Calculated properties

crystal & space group & case & method & remark & result \\
\hline
Hf2 Ir1 Ta1(110) surface & P4/mmm & 4.6 Å slab & r2SCAN+rVV10 & - & γ$_{surf}$ 2.2 J m-2 \\
Ba2Ir3AgSn4 & P-4m2 & neutral Ba vacancy, 30-atom cell & HSE & - & density of states within about 0.4 eV of the Fermi energy 0.547 states/eV per atom \\
V1 Zn7 & Fm-3m & substitutional Mo on the vanadium site, 1 in every 4 substituted & HSE & doubtful & density of states within about 0.4 eV of the Fermi energy 0.221 states/eV per atom \\
Cu5In & Cmmm & (100) surface, 3.8 Å film & HSE & - & calculated band gap 0.0 eV \\
Cu9 Zn2 Zr1 & C2/m & neutral missing Cu atom (site 2 of 3), cell size N$_{atoms}$ = 36 & GGA-PBEsol & - & density of states within about 0.4 eV of the Fermi energy 0.501 states/eV per atom \\
In2 Rh2 Sn1(100) surface & P4/mbm & 7.1 Å slab & MACE-MPA-0 (machine-learned potential) & - & γ$_{surf}$ 0.8 J m-2 \\
Au1 I7 Pb2(100) surface & P-1 & 4.3 Å slab & HSE & - & valence band maximum below the vacuum level 6.6 eV \\
BaIrGa2 & P63/mmc & - & optB88-vdW & - & density of states within about 0.4 eV of the Fermi energy 0.694 states/eV per atom \\
Au1 Pt1 Sn4(101) surface & P4/mmm & 3.8 Å slab & AM05 & doubtful: it includes the strain energy of another functional's geometry & γ$_{surf}$ 0.6 J m-2 \\
In3 Pd2 Sr2 & C2/m & - & HSE & doubtful: it includes the strain energy of another functional's geometry & formation energy per atom -0.7 eV per atom \\
NaGaO2 & Pna21 & (010) surface, 3.6 Å film & HSE & - & calculated E$_{g}$ (direct) 3.777 eV \\
Hf3 N2 Zr1 & P-3m1 & substitutional O on the N site (next to 6 Hf), 1 in every 12 substituted & r²SCAN & - & substitution energy -1.4 eV \\